First-principles data

According to DD-PBE0, H_i defect in amorphous Ga-Zn oxide, cation ratio Ga:Zn = 1:2 (remark: a learned potential made the glass; not checked against measurements; in r2SCAN it would probably ionise first at some sites) has a spread (1σ) over sites in the smallest single-hop diffusion barrier of H among the cations, charge state -1 of 0.34 eV.
According to HSE06-D3(BJ)//r²SCAN+rVV10, the etch step (*Ge)2(*GeH)GeF + HCl(g) → (*Ge)(*GeH)GeClF + *GeH (HCl breaking the Ge-Ge back bond) on H-Ge(100) surface (2×1, 1 H on each dimer atom) (simulation box with 1.28 nm² in-plane area) (remark: its k-points omit Γ, so the gap may be too wide) has a theoretical electronic band gap of the thin slab prior to the step, with surface states included of 1.75 eV, a highest occupied level of the slab relative to the vacuum level before reaction of -5.41 eV, a LUMO level of the slab before the etch step (E_vac = 0) of -3.66 eV, a theoretical band gap of the thin slab at the transition state, including surface states of 1.73 eV and a theoretical Eg of the thin slab with adsorbed products, surface states included of 1.79 eV.
According to DFT-r2SCAN, a Zn atom (neighbours O at 1.95, 1.96 and 1.99 Å; nearest metal Zn at 2.86 Å; 1.92 Å from the defect) at an O vacancy (charge +1; the missing O was bonded to 1 Ga and 3 Zn; nearest metals Ga at 1.7 Å, Zn at 1.9 Å, Zn at 2.2 Å, Zn at 2.7 Å and Zn at 3.3 Å) in non-crystalline Ga-Zn oxide of metal composition Ga:Zn = 1:5 (remark: not checked against measurements; a learned potential made the glass; the structure isn't a minimum in HSE06; the isotropic part lacks core polarization; this form is never the stable one in HSE06) has an isotropic part of the ⁶⁷Zn hyperfine interaction of 171 MHz, a ⁶⁷Zn hyperfine tensor eigenvalue closest to zero of 161 MHz, a ⁶⁷Zn hyperfine coupling Ayy (intermediate-magnitude principal value) of 163 MHz and a largest-magnitude ⁶⁷Zn A-tensor principal component of 188 MHz.
According to transition-state theory with Eckart tunneling on r²SCAN-D4//ωB97X-D3(BJ), the gas-phase reaction HCl + cyclo[OSiH2OSiH2] → HOSiH2OSiH2Cl (second reactant: a molecular model of a siloxane ring of two Si; surface modeled: silica) (remark: not checked against measurements; part of the path wasn't followed, so the barrier may be higher) has a log10 k at 100 °C (high-pressure limit, k in cm³ molecule⁻¹ s⁻¹) of -16.6, a log10 k at 200 °C (high-pressure limit, k in cm³ molecule⁻¹ s⁻¹) of -15.7, a log10 k at 300 °C (high-pressure limit, k in cm³ molecule⁻¹ s⁻¹) of -15.1 and a log10 k at 400 °C (high-pressure limit, k in cm³ molecule⁻¹ s⁻¹) of -14.7.